Calculated properties

Calculations on O (P42/mnm) (under an applied pressure of 4 GPa) with r2SCAN+D3(BJ) yield a maximum local spin moment of 0.831 μB.